{"formula": "MgIn2GeN4", "sg": "I-42m", "xc": "r2SCAN+rVV10+SOC", "volume per atom [Å³/atom]": 13}